At the r²SCAN level, BaInAl (space group C2/m) shows a colour CIELAB (L*) of 81, a colour CIELAB (a*) of 1, a colour CIELAB (b*) of -3 and a colour CIELAB (C*) of 3.
According to r²SCAN, MnNiPdGa (space group F-43m) has a colour CIELAB (L*) of 73, a colour CIELAB (a*) of 0.00, a colour CIELAB (b*) of 1 and a colour CIELAB (C*) of 1.
At the r²SCAN level, Sc2NbCu (space group P4/mmm) shows a colour CIELAB (L*) of 81, a colour CIELAB (a*) of -2, a colour CIELAB (b*) of 9 and a colour CIELAB (C*) of 9.
At the r²SCAN level, MgCu6In (space group Amm2) shows a colour CIELAB (L*) of 88, a colour CIELAB (a*) of 6, a colour CIELAB (b*) of 19 and a colour CIELAB (C*) of 20.